{"compound": "TiAu4", "space_group": "I4/m", "system": "(110) surface plane, 4.5 Å slab", "method": "GGA-PBE", "remark": "doubtful: it includes the strain energy of another functional's geometry", "surface formation energy [J m⁻²]": 1.15}
{"compound": "rock-salt LaO", "space_group": "Fm-3m", "system": "N substituting for O, 1 in 16", "method": "GGA-PBEsol", "cell length a [Å]": 5.108, "average nearest-neighbor distance at the 6-coordinate dopant site [Å]": 2.540, "relative change in volume per atom [%]": 0.552}
{"compound": "Ba2CaWO6", "space_group": "I4/m", "system": "neutral lithium interstitial, vs. pure elements, 30 atoms/cell", "method": "LDA", "E_form [eV]": 0.75}
{"compound": "MnP-type NiGe", "system": "(010) surface plane, 6.9 Å slab", "method": "r²SCAN", "surface formation energy [J m⁻²]": 1.61}
{"compound": "VMoN2", "space_group": "P-3m1", "system": "(10-10) surface plane, 9.6 Å slab", "method": "GGA-PBEsol", "density of electronic states g(E) within roughly 0.2 eV on either side of the Fermi level [states/eV per atom]": 0.487}
{"compound": "Pb3SSeTe", "space_group": "I4mm", "method": "HSE", "calculated direct band gap [eV]": 0.656}
{"compound": "CdAl2SO3", "space_group": "R-3m", "system": "silver atom occupying a cadmium lattice site, 1 out of 4", "method": "r²SCAN", "net spin magnetic moment per cell [μB]": 0.966, "highest spin moment of any atom [μB]": 0.238}
{"compound": "Bi3SbTe6", "space_group": "Pm", "system": "free-standing 2D crystal, 2L", "method": "PBE+D3(BJ)", "cleavage energy [J m⁻²]": 0.45}
{"compound": "ordered SnS1.5Se0.5", "space_group": "Cm", "system": "free-standing 2D crystal, 2L", "method": "LDA", "ionization potential (IP) [eV]": 6.42}
{"compound": "InGa2Al2Sb5", "space_group": "R3m", "system": "(11-20) surface plane, 8.8 Å slab", "method": "GGA-PBEsol", "mean nearest-neighbour distance [Å]": 2.668, "height difference between the highest and lowest nuclei in the film [Å]": 7.706, "min. internuclear distance [Å]": 2.630}
{"compound": "ordered Cd0.75Zn0.25Se", "space_group": "P3m1", "method": "HSE", "calculated maximum bandgap in the neighbourhood of the Fermi energy [eV]": 1.711, "calculated energy gap between occupied and unoccupied states [eV]": 1.711}
{"compound": "SiO2", "system": "slab cut parallel to the (0001) plane, thickness of about 13 Å, with substitution of the outermost O by S", "method": "LDA", "calculated direct band gap [eV]": 2.844}
{"compound": "VNi2", "system": "slab cut parallel to the (001) plane, thickness ≈ 8 Å", "method": "LDA (VWN)+SOC", "density of electronic states g(E) within roughly 0.2 eV on either side of the Fermi level [states/eV per atom]": 1.401}
{"compound": "CrBr2", "space_group": "C2/m", "system": "sheet, 1 layer", "method": "r²SCAN+rVV10", "remark": "not the ground state", "conduction band minimum below the vacuum level [eV]": 4.30}
{"compound": "15R-SiC", "space_group": "R3m", "system": "P substituting for Si (site 3 of 5), 1 in 20", "method": "r²SCAN", "remark": "doubtful", "net spin magnetic moment per cell [μB]": 0.100, "highest spin moment of any atom [μB]": 0.002}
{"compound": "C54 TiSi2", "space_group": "Fddd", "system": "(100) surface plane, 7.1 Å slab", "method": "GGA-PBEsol", "mean nearest-neighbour distance [Å]": 2.450, "height difference between the highest and lowest nuclei in the film [Å]": 5.888, "min. internuclear distance [Å]": 2.396}